We ran r²SCAN+rVV10 on C16H15N3O4 (P-1) and found that its electron effective mass m_e* at 19° to [1−10] is 7.4 m_0, its electron effective mass m_e* at 13° to [110] is 12 m_0 and its effective mass of electrons at an angle of 7° to the normal of the ab plane is 30 m_0. We ran r2SCAN meta-GGA on CdZn2P2O8 (P-1) and found that its electron effective mass at 17° from the a axis is 0.39 m_0, its electron effective mass at 14° from the normal to the ac plane is 0.45 m_0 and its conduction-band effective mass at 14° from the c axis is 0.52 m_0. When ZnCrP2O7 (P21/c) is calculated with r²SCAN+U, the electron effective mass along b is 7.1 m_0 and the m_e*[100] is 44 m_0. When chromium borate (R-3c) is calculated with r²SCAN+U, the electron effective mass in the ab plane is 2.1 m_0 and the conduction-band effective mass along c is 2.2 m_0. We ran r²SCAN+rVV10 on C12H17ClN3O6 (Fdd2) and found that its conduction-band effective mass along c is 5.1 m_0, its m_e*[100] is 7.4 m_0 and its electron effective mass along b is 32 m_0. We ran r²SCAN+rVV10 on SnRb2SbH (P21/m) and found that its electron effective mass along b is 0.092 m_0, its conduction-band effective mass at 13° from the c axis is 0.33 m_0 and its electron effective mass m* along a direction tilted 13° from the reciprocal axis a* is 1.9 m_0. We ran r²SCAN+rVV10 on BaPaZnP3 (P21/m) and found that its electron effective mass at 12° from the a axis is 0.58 m_0, its electron effective mass along b is 0.68 m_0 and its effective mass of electrons at an angle of 12° to the normal of the ab plane is 1.7 m_0. When kesterite copper magnesium tin selenide is calculated with r2SCAN meta-GGA, the electron effective mass in the ab plane is 0.088 m_0 and the conduction-band effective mass along c is 0.092 m_0.